First-principles data

zinc-blende GaP (F-43m), Nb on Ga's site, in its lowest form at each charge; HSE06 hybrid DFT (remark: not checked against measurements); change in formation energy at a hydrostatic volume change of -1.5% (charge 0) 63 meV; change in formation energy at a hydrostatic volume change of +1.5% (charge 0) -61 meV; change in formation energy at -2% biaxial strain in the (001) plane in the most favourable orientation (charge 0) 85 meV; change in formation energy at +2% biaxial strain in the (001) plane in the most favourable orientation (charge 0) -101 meV; change in formation energy at -1% strain under uniaxial stress along [110] in the most favourable orientation (charge 0) 21 meV; change in formation energy at +1% strain under uniaxial stress along [110] in the most favourable orientation (charge 0) -24 meV
cubic BAs (F-43m), Sb on B's site, in its lowest form at each charge; HSE06 hybrid DFT (remark: not checked against measurements); change in formation energy at a hydrostatic volume change of -1.5% (charge 0) 339 meV; change in formation energy at a hydrostatic volume change of +1.5% (charge 0) -331 meV; change in formation energy at -2% biaxial strain in the (001) plane in the most favourable orientation (charge 0) 654 meV; change in formation energy at +2% biaxial strain in the (001) plane in the most favourable orientation (charge 0) -716 meV; change in formation energy at -1% strain under uniaxial stress along [110] in the most favourable orientation (charge 0) 128 meV; change in formation energy at +1% strain under uniaxial stress along [110] in the most favourable orientation (charge 0) -217 meV